monoclinic GaInMgTe2Se2 (No. 5) | r2SCAN | ΔEf -0.76 eV per atom